DFT results

According to HSE06, the Se_Si–Se_Si center in Si (silicon) (charge +1, spin 1/2, about D3d symmetry, nucleus: Si with 4 Si at 2.35 to 2.36 Å, 4.45 Å from the atom with the most spin, mean of 6 alike) (remark: probably depends on the cell's size; sensitive to the k-mesh) has a net spin on the atom (in its Voronoi cell) of 0.002 electrons and a net s spin on the atom (in its PAW sphere) of 0.001 electrons.
According to DD-PBE0 on HSE06 geometries, the La_Zr–Cl_O center in m-zirconium dioxide (charge +1, spin 1/2, on the O site with 3 Zr at a mean 2.09 Å, about C1 symmetry, nucleus: Cl with 2 O at 2.35 to 2.68 Å, 3 Zr at 2.49 to 2.97 Å and 1 La at 2.84 Å, part of the defect, 2.35 Å from the atom with the most spin) (remark: this charge is never the stable one) has a net spin on the atom (in its Voronoi cell) of 0.153 electrons.
According to r2SCAN on HSE06 geometries, the Sn_Hf–In_Hf center in monoclinic hafnia (P2_1/c, monoclinic) (charge 0, spin 1/2, about C1 symmetry, nucleus: O with 3 Hf at 2.04 to 2.19 Å, 2.68 Å from the atom with the most spin) (remark: a lower, rearranged state exists) has a net spin on the atom (in its Voronoi cell) of 0.080 electrons.
According to r2SCAN on HSE06 geometries, vanadium on the La site in A-type lanthana (charge +1, spin 1/2, about Cs symmetry, nucleus: La with 7 O at 2.32 to 2.73 Å, 3.39 Å from the atom with the most spin) has a net spin on the atom (in its Voronoi cell) of 0.006 electrons.
At the r2SCAN on HSE06 geometries level, the Ag_i defect in 4H-silicon carbide (4H polytype, charge 0, spin 1/2, about Cs symmetry, nucleus: Si with 3 C at 1.79 to 1.96 Å, 1 Ag at 2.15 Å and 3 Si at 2.44 to 2.55 Å, with the most spin) (remark: this charge is never the stable one) shows a net spin on the atom (in its Voronoi cell) of 0.329 electrons.